Computed values

Q: What does DFT-r2SCAN give for Chevrel-phase LaMo$_6$Se$_8$?
A: The mean density of states in a window of roughly ±0.4 eV centred on E$_F$ is 0.325 states/eV per atom.

Task: estimate the DFT-r2SCAN result for trigonal NiCu$_2$Zn$_3$ (space group P$\bar{3}$m1, No. 164).
Answer: mean density of states in a window of roughly ±0.4 eV centred on E$_F$ 0.338 states/eV per atom

Task: estimate the DFT-r2SCAN result for BaPdGa6 (space group P4/mmm).
Answer: mean density of states in a window of roughly ±0.4 eV centred on E$_F$ 0.296 states/eV per atom

Task: estimate the MS-B86bl result for S substituting for N in InAl2NAs2 (space group Cm) (1 in 6).
Answer: mean density of states in a window of roughly ±0.4 eV centred on E$_F$ 0.095 states/eV per atom

Task: estimate the DFT-PBEsol result for Li2BaCd2Si2 (space group C2/m).
Answer: mean density of states in a window of roughly ±0.4 eV centred on E$_F$ 0.259 states/eV per atom

Q: What does DFT-r2SCAN give for orthorhombic Y$_2$Au$_3$Zn$_4$Al (space group C222, No. 21)?
A: The mean density of states in a window of roughly ±0.4 eV centred on E$_F$ is 0.440 states/eV per atom.

Task: estimate the DFT-PBEsol result for a neutral Zr vacancy in Mg3Hf3Zr (space group P63/m) (28-atom cell).
Answer: mean density of states in a window of roughly ±0.4 eV centred on E$_F$ 0.890 states/eV per atom

Task: estimate the r2SCAN+SOC result for a neutral Al vacancy (site 3 of 3) in Ba2MgGa3Al4 (space group P-4m2) (30-atom cell).
Answer: mean density of states in a window of roughly ±0.4 eV centred on E$_F$ 0.333 states/eV per atom

Q: What does DFT-r2SCAN give for a neutral antimony monovacancy (7-fold site) in trigonal CaCu$_6$Sb$_4$ (space group P3, No. 143) (cell size N$_{atoms}$ = 33)?
A: The mean density of states in a window of roughly ±0.4 eV centred on E$_F$ is 0.312 states/eV per atom.

Q: What does DFT-PBEsol give for tetragonal MgRu$_2$Ge$_2$ (space group P4/mbm, No. 127)?
A: The mean density of states in a window of roughly ±0.4 eV centred on E$_F$ is 0.377 states/eV per atom.

Task: estimate the DFT-r2SCAN result for neutral niobium on the vanadium site in rhombohedral Nb$_3$WVC$_5$ (space group R3m, No. 160) (cell size N$_{atoms}$ = 40).
Answer: mean density of states in a window of roughly ±0.4 eV centred on E$_F$ 0.403 states/eV per atom

Q: What does DFT-PBEsol give for orthorhombic Pd$_2$Au$_2$Zn (space group Fmmm, No. 69)?
A: The mean density of states in a window of roughly ±0.4 eV centred on E$_F$ is 0.288 states/eV per atom.

Task: estimate the DFT-PBEsol result for Si substituting for Ge (site 2 of 4) in La2NiCuGe4 (space group C2) (1 in 16).
Answer: mean density of states in a window of roughly ±0.4 eV centred on E$_F$ 0.357 states/eV per atom

Task: estimate the N12 result for tetragonal ordered W$_{0.5}$Mo$_{0.5}$ (space group P4/nmm, No. 129).
Answer: mean density of states in a window of roughly ±0.4 eV centred on E$_F$ 0.590 states/eV per atom

Task: estimate the DFT (LDA) result for silicon at the indium position (13-fold site) in rhombohedral In$_8$GaSn$_6$ (space group R$\bar{3}$, No. 148) (1/16 substitution).
Answer: mean density of states in a window of roughly ±0.4 eV centred on E$_F$ 0.472 states/eV per atom

Task: estimate the SCAN result for TaRh2Al (space group I4/mmm).
Answer: mean density of states in a window of roughly ±0.4 eV centred on E$_F$ 0.379 states/eV per atom